orthorhombic PdRbCsBr5Cl (Imm2) by HSE (remark: doubtful: it includes the strain energy of another functional's geometry) → ΔE_mix vs. F-43m CsRbPdCl6 and F-43m CsRbPdBr6 1.574 meV per atom
rhombohedral Ge2STe (R3m), (11-20) slab, 8.0 Å slab by LDA → surface energy γ 0.42 J/m^2
fluorite-type CoSi2, (111) slab, 12.3 Å slab by GGA-PBEsol → surface energy γ 1.72 J/m^2
CrFe2 (P-3m1), (10-10) surface, 3.4 Å film by PET-OMat-S (machine-learned potential) → surface energy γ 2.78 J/m^2
Pd2LiBi (Fm-3m), (110) surface, 6.8 Å film by GGA-PBEsol → electronic DOS in a window of about ±0.2 eV centered on the Fermi energy 0.446 states/eV per atom
monoclinic magnesium zinc oxide Mg5ZnO6 (C2/m), (100) slab, 4.5 Å slab by PW91 → CBM depth below vacuum 3.06 eV
trigonal WPN (P3m1) by PET-OMat-S (machine-learned potential) → mean atomic volume 12.5 Å³/atom
tetragonal gold bromide AuBr (P4_2/ncm), 2D slab, 3 layers thick by MS2 → ionization potential (IP) 5.26 eV
cubic Ta2NbIr intermetallic (Fm-3m), substitutional titanium impurity at the niobium site, site fraction 1/8 by r²SCAN → unit-cell parameter a 6.432 angstrom, average bond length at the dopant site (8 nearest neighbors) 2.785 angstrom, relative variation of the volume per atom -0.341 %
tantalum rhodium sulfide TaRhS4, 2D slab by r2SCAN+rVV10 (remark: doubtful: it includes the strain energy of another functional's geometry) → E_f -0.94 eV per atom
Ge3Si3P4As2, substitutional tin impurity at the arsenic site (next to 2 Ge and 1 Si) in a sheet, site fraction 1/6 by r²SCAN (remark: doubtful) → vacuum work function 5.39 eV
tetragonal IrCoAl2 intermetallic (P4/mmm) by r²SCAN → electronic DOS in a window of about ±0.4 eV centered on the Fermi energy 0.224 states/eV per atom, spin polarisation in the vicinity of the Fermi level 38.76 %, highest spin moment of any atom 0.618 Bohr magnetons
orthorhombic VHf3Si4Ge4 (C222) by SevenNet-0 (machine-learned potential) → mean atomic volume 16.1 Å³/atom
hexagonal niobium zirconium nitride NbZrN2 (P-6m2) by GGA-PBEsol → mean atomic volume 11.0 Å³/atom
As2Se3, substitutional iodine impurity at the selenium site (site 1 of 3) in a sheet, 16.7% I-doped by SCAN (remark: doubtful) → CBM depth below vacuum 4.44 eV
trigonal hafnium tin selenide Hf3SnSe8 (P-3m1) by PBE+D3(BJ) → mean atomic volume 24.8 Å³/atom
Zr2CS MAX phase (P6_3/mmc), neutral vacancy on the sulfur sublattice, 32-atom supercell, referenced to the pure elements by rev-vdW-DF2 (remark: doubtful: it includes the strain energy of another functional's geometry) → E_form 4.64 eV
MgCdZn2O4 (Pm) by HSE → calculated max. energy gap near EF 2.301 eV, calculated highest occupied to lowest unoccupied eigenvalue gap 2.301 eV
cubic MgAg intermetallic (Pm-3m), (110) slab, 11.4 Å slab by LDA → surface energy γ 1.05 J/m^2
trigonal Ge2Sb2Se5 (P-3m1), 2D slab, 1 ML by HSE06@PBE → calculated band gap Eg 0.88 eV
In3PAsSb (Imm2), (010) surface, 4.4 Å film by GGA-PBEsol → CBM depth below vacuum 3.85 eV
orthorhombic tantalum oxide Ta2O5 (Cmmm), (010) slab, 6.5 Å slab by GGA-PBEsol → calculated band gap Eg 1.92 eV; vs experiment: Ta2O5 (phase not stated): band gap = 4.0 eV (n-type)
orthorhombic titanium niobium silicide TiNbSi4 (F222), (110) slab, 8.3 Å slab by revPBE → vacuum work function 4.02 eV
rock-salt YS (Fm-3m), neutral vacancy on the sulfur sublattice, Y-rich case, periodic cell with 32 atoms by GGA-PBE (remark: doubtful) → E_form -0.16 eV
cubic magnesium zinc selenide Mg3ZnSe4 (Pm-3m) by SevenNet-l3i5 (machine-learned potential) → G_Hill 33.53 GPa, Hill Young's modulus EH 86.24 GPa, elastic constant C11 107.3 GPa, elastic constant C12 47.15 GPa, elastic constant C44 36.03 GPa
trigonal SnSi5C6 (P3m1), substitutional gallium impurity at the silicon site (site 1 of 5), site fraction 1/15 by RPBE (remark: doubtful) → total magnetic moment per cell 0.169 Bohr magnetons, highest spin moment of any atom 0.041 Bohr magnetons
trigonal zirconium titanium sulfide ZrTiS4 (P-3m1), substitutional arsenic impurity at the sulfur site (next to 3 Ti), 6.25% As doping, +1% biaxial strain in the (0001) plane by optB88-vdW → calculated highest occupied to lowest unoccupied eigenvalue gap 0.000 eV
trigonal Al2Cu intermetallic (P-3m1) by GGA-PBEsol → unit-cell parameter a 2.849 angstrom, c lattice constant 6.141 angstrom
monoclinic gallium aluminum oxide GaAlO3 (Cm) by GGA-PBEsol → unit-cell parameter a 12.04 angstrom, length of lattice vector b 2.984 angstrom, c lattice constant 5.738 angstrom, conventional unit cell angle β 103.9 degrees
orthorhombic niobium tungsten molybdenum carbide NbWMoC3 (Amm2), (010) slab, 5.9 Å slab by PET-OMat-S (machine-learned potential) → surface energy γ 3.09 J/m^2
trigonal Mg6S2Se3Te (P3m1), substitutional chlorine impurity at the selenium site (site 1 of 3), site fraction 1/12 by r²SCAN → unit-cell parameter a 4.197 angstrom, c lattice constant 20.55 angstrom, average bond length at the dopant site (4 nearest neighbors) 2.655 angstrom, relative variation of the volume per atom 0.279 %
trigonal SnGe3Si8 (P3m1), neutral vacancy on the germanium sublattice (site 2 of 3), 36-atom supercell, referenced to the pure elements by PW91 (remark: doubtful: it includes the strain energy of another functional's geometry) → E_form 3.21 eV